Simulation summary

According to optB86b-vdW, Te on the I site in NaH4O2I in P-1, #2 (sublattice concentration 1/6) has a net spin magnetisation per cell of 0.999 μ_B and a largest on-site spin moment of 0.407 μ_B.
According to r²SCAN, Ta substituting for Ag in AgInTe2 in I-42d (12.5% Ta) has a net spin magnetisation per cell of 2.05 μ_B and a largest on-site spin moment of 1.032 μ_B.
According to r²SCAN, a neutral N vacancy in Sr6N2BiSb in Fm-3m, #225 (30-atom supercell) (remark: doubtful) has a net spin magnetisation per cell of 0.186 μ_B and a largest on-site spin moment of 0.004 μ_B.
According to TASK, a neutral P vacancy (site 1 of 3) in Al2PAs in C2, #5 (36-atom supercell) has a net spin magnetisation per cell of 0.991 μ_B and a largest on-site spin moment of 0.060 μ_B.
At the GAM level, Nb substituting for V in Ta2VO6 in P42/mnm (1 in 4) (remark: not the ground state) shows a net spin magnetisation per cell of 8.009 μ_B and a largest on-site spin moment of 2.467 μ_B.
At the EV93 level, Si substituting for P in Fr4ZnP2 in R-3m (1 in 8) shows a net spin magnetisation per cell of 1 μ_B and a largest on-site spin moment of 0.169 μ_B.
At the r2SCAN+D3(BJ) level, V substituting for Si in hexagonal WSi2 in P6222 (1 in 18) shows a net spin magnetisation per cell of 1.1 μ_B and a largest on-site spin moment of 1.264 μ_B.
According to TM, Mo on the Ta site in TaCoSi (tantalum cobalt silicide) in F-43m, #216 (sublattice concentration 1/8) (remark: doubtful: the moment doesn't fit the electron count, so bands are partly filled on this k-mesh) has a net spin magnetisation per cell of 0.553 μ_B and a largest on-site spin moment of 0.067 μ_B.